Calculated properties

Ca3InO [Pm-3m], Na_Ca center, Na doping level: 16.7% by r2SCAN meta-GGA → change in cell volume per atom -0.408 %
MnAl [Pm-3m], Pt substituting for Mn, 6.25% Pt by r2SCAN meta-GGA (remark: doubtful: the k-mesh, or the interpolation on it, may be too coarse) → change in cell volume per atom 0.895 %
Na2SrO2 [P-3m1], La_Sr center, 1/6 substitution by r2SCAN meta-GGA (remark: doubtful) → change in cell volume per atom 2.855 %
Ca2Cu3ZnGa4 [P-4m2], Al_Ga center (site 3 of 3), 1/16 substitution by r2SCAN meta-GGA → change in cell volume per atom 0.232 %
SrPdBi2O6 [R3], Ba substituting for Sr, 1 in 4 by r2SCAN meta-GGA (remark: doubtful: the cells may differ in a second way, such as a distortion that only some of them made, so their differences needn't come from the stated change) → change in cell volume per atom 5.729 %
In [I4/mmm], Pt_In center, 1/32 substitution by DFT (PBEsol) → change in cell volume per atom -1.080 %
Mo2CrS2Se4 [P3m1], Sb substituting for Se (site 2 of 4), 1 in 16 by r²SCAN+rVV10 (remark: doubtful) → change in cell volume per atom 3.686 %
Mg3GaSn4 [Pmmm], Si_Ga center, 1/4 substitution by r2SCAN meta-GGA → change in cell volume per atom -0.561 %
Mg2In9Bi [P4/mmm], Cd_Mg center, 1/4 substitution by r2SCAN meta-GGA → change in cell volume per atom 0.721 %
α-Li2O, P_O center, 1/16 substitution by r2SCAN meta-GGA (remark: doubtful) → change in cell volume per atom 6.514 %
L12 Fe3Pt [Pm-3m], Sb_Fe center, 1/24 substitution by r2SCAN meta-GGA (remark: doubtful: the cells may differ in a second way, such as a distortion that only some of them made, so their differences needn't come from the stated change) → change in cell volume per atom 2.133 %
Rb2AgBr3Cl [Amm2], Se_Cl center, Se doping level: 12.5% by r2SCAN meta-GGA → change in cell volume per atom 1.382 %
m-LaNbO4, Ba_La center, 1/4 substitution by DFT (PBEsol) (remark: doubtful) → change in cell volume per atom 3.477 %